Simulation summary

| Crystal | Space group | Case | Functional | Remark | Formation energy E_f [eV] |
|---|---|---|---|---|---|
| monoclinic Ta4NbMo2C7 | Cm | neutral C vacancy defect (next to 1 Mo, 2 Nb and 3 Ta), 42-atom simulation cell, with respect to the elemental phases | PET-OMat-S (machine-learned potential) | - | 0.01 |
| tetragonal Pd5CuSe8 | I-4m2 | neutral C interstitial defect, 28-atom simulation cell, with respect to the elemental phases | r²SCAN | - | 3.51 |
| monoclinic MgVO2 | C2/m | neutral Li interstitial defect, 32-atom simulation cell, with respect to the elemental phases | HSE | doubtful: it includes the strain energy of another functional's geometry | 5.64 |
| monoclinic HfTeSe4 | C2/m | neutral Te vacancy defect, 36-atom simulation cell, with respect to the elemental phases | PET-OMAD-S+D3(BJ) (machine-learned potential) | doubtful: the cell, or its vacuum, may be too small for this result | 1.15 |
| Ba2ZrSnO6 | Fm-3m | neutral Li interstitial, 40-atom cell, from the pure elements | rev-vdW-DF2 | doubtful: it includes the strain energy of another functional's geometry | 2.74 |
| tetragonal MgYSn2 | I4/mmm | neutral Mg vacancy defect, 36-atom simulation cell, with respect to the elemental phases | SevenNet-0 (machine-learned potential) | doubtful: it relaxed to a cell whose proportions differ from the given one's by over 8% | 0.40 |
| tetragonal Ba2Al7Ge | P-4m2 | neutral Al vacancy defect (site 4 of 5), 40-atom simulation cell, with respect to the elemental phases | r²SCAN | - | 1.15 |
| CaScHf2N4 | Imma | neutral N vacancy (next to 2 Ca, 3 Hf and 1 Sc), 32-atom cell, from the pure elements | r2SCAN+SOC | doubtful: it includes the strain energy of another functional's geometry | 4.44 |